Within scalar-relativistic Hartree-Fock, the P + Pd system (two neutral atoms in free space) (lowest electronic state found, spin-unrestricted) (remark: unlike r2SCAN's) is found to have a net number of unpaired spins (0.3 Å apart) of 1.

Within scalar-relativistic r2SCAN, the Li + F system (two neutral atoms in free space) (lowest electronic state found, spin-unrestricted) is found to have a net number of unpaired spins (0.05 Å apart) of 0.00, a net number of unpaired spins (0.07 Å apart) of 0.00, a net number of unpaired spins (0.2 Å apart) of 0.00, a net number of unpaired spins (0.25 Å apart) of 0.00, a net number of unpaired spins (0.3 Å apart) of 0.00 and a net number of unpaired spins (0.35 Å apart) of 0.00.

the V + Kr system (two neutral atoms in free space) (lowest electronic state found, spin-unrestricted) was studied in scalar-relativistic CCSD(T) (remark: less sure, as one determinant describes the pair poorly; unlike r2SCAN's), where its net number of unpaired spins (1.5 Å apart) equals 3.

the Ar + La system (two neutral atoms in free space) (lowest electronic state found, spin-unrestricted) was studied in scalar-relativistic r2SCAN, where its net number of unpaired spins (3.25 Å apart) equals 3 and its net number of unpaired spins (3.5 Å apart) equals 3.

the Al + Rh system (two neutral atoms in free space) (lowest electronic state found, spin-unrestricted) was studied in scalar-relativistic MP2 (remark: unlike r2SCAN's), where its net number of unpaired spins (0.4 Å apart) equals 0.00, its net number of unpaired spins (0.45 Å apart) equals 0.00, its net number of unpaired spins (0.5 Å apart) equals 0.00 and its net number of unpaired spins (1 Å apart) equals 0.00.

Within scalar-relativistic Hartree-Fock, an isolated pair of neutral Br and Hg atoms (lowest electronic state found, spin-unrestricted) (remark: unlike r2SCAN's) is found to have a net number of unpaired spins (0.35 Å apart) of 3.

Within scalar-relativistic Hartree-Fock, the F + Ru system (two neutral atoms in free space) (lowest electronic state found, spin-unrestricted) (remark: unlike r2SCAN's) is found to have a net number of unpaired spins (0.6 Å apart) of 3, a net number of unpaired spins (0.7 Å apart) of 3, a net number of unpaired spins (0.8 Å apart) of 3, a net number of unpaired spins (0.9 Å apart) of 3, a net number of unpaired spins (1 Å apart) of 3 and a net number of unpaired spins (1.1 Å apart) of 3.

the Se + Pd system (two neutral atoms in free space) (lowest electronic state found, spin-unrestricted) was studied in scalar-relativistic r2SCAN (remark: the basis may hold a barely bound electron too tightly; spin-contaminated, so the true ground state's may differ), where its net number of unpaired spins (0.35 Å apart) equals 0.00.

Within scalar-relativistic r2SCAN, an isolated pair of neutral H and Ar atoms (lowest electronic state found, spin-unrestricted) is found to have a net number of unpaired spins (0.6 Å apart) of 1, a net number of unpaired spins (0.7 Å apart) of 1, a net number of unpaired spins (0.8 Å apart) of 1, a net number of unpaired spins (0.9 Å apart) of 1, a net number of unpaired spins (1 Å apart) of 1 and a net number of unpaired spins (1.1 Å apart) of 1.

Within scalar-relativistic CCSD(T), an isolated pair of neutral Cl and V atoms (lowest electronic state found, spin-unrestricted) (remark: less sure, as one determinant describes the pair poorly; unlike r2SCAN's) is found to have a net number of unpaired spins (1.5 Å apart) of 2 and a net number of unpaired spins (1.6 Å apart) of 2.

the Mg + Se system (two neutral atoms in free space) (lowest electronic state found, spin-unrestricted) was studied in scalar-relativistic ωB97M-V (remark: unlike r2SCAN's), where its net number of unpaired spins (0.3 Å apart) equals 0.00.

Within scalar-relativistic Hartree-Fock, an isolated pair of neutral H and C atoms (lowest electronic state found, spin-unrestricted) (remark: unlike r2SCAN's) is found to have a net number of unpaired spins (0.9 Å apart) of 3.